## PtZn₂Ga (F4̄3m)
DFT (r2SCAN) results
formation energy from the elements: -0.27 eV per atom